compound, space group, method, remark, DOS within ~0.4 eV of EF [states/eV per atom]
rhombohedral CoNiCl6, No. 160, rev-vdW-DF2, "doubtful: the average over energy may be far from the value at the Fermi level itself, and can even change the other way", 0.558